Simulation summary

- AlTi₂ in P6₃/mmc, no. 194: PET-MAD-S 1.6 (machine-learned potential) softest optical mode frequency at q = 0 (negative if unstable) 142.4 cm^-1
- WTaSe₃S in Pm, no. 6, ε_biax = +1.5% in the (001) plane: r2SCAN+D3(BJ) softest optical mode frequency at q = 0 (negative if unstable) 61.20 cm^-1
- SnAgZr in F4̄3m, no. 216: PBEsol softest optical mode frequency at q = 0 (negative if unstable) 151.3 cm^-1
- AgPd₂Sr₂ in Immm, no. 71, [010], [100] shear strain component = +1.5%: PBEsol softest optical mode frequency at q = 0 (negative if unstable) 71.28 cm^-1
- IrYH₆ in R3̄m, no. 166: rVV10 softest optical mode frequency at q = 0 (negative if unstable) 59.01 cm^-1
- ZnMg₃S₄ in I4̄2m, no. 121, in the Mg₃ZnSe₄ lattice: r²SCAN softest optical mode frequency at q = 0 (negative if unstable) 115.7 cm^-1, average high-frequency dielectric constant 4.111, long-wavelength refractive index n∞ averaged over polarisation directions 2.027, optical anisotropy Δn (ne − no) 0.001
- AlGaMgSeS₂Te in P1, no. 1, ε_biax = +1.6% in the (001) plane: PBEsol softest optical mode frequency at q = 0 (negative if unstable) 70.70 cm^-1, average high-frequency dielectric constant 6.229, long-wavelength refractive index n∞ averaged over polarisation directions 2.496
- Mn₄SSe₃ in Cm, no. 8: MACE-MPA-0 (machine-learned potential) (remark: not the ground state) softest optical mode frequency at q = 0 (negative if unstable) 43.68 cm^-1